PET-OMat-S (machine-learned potential) run on BaRh2In (P6_3/mmc, #194) finished: E_f = -0.30 eV/atom
MACE-MPA-0 (machine-learned potential) run on Pt7Cu2 (P-31m, #162), Li_{Cu} defect, 1 of 6 replaced finished: substitutional energy = -1.00 eV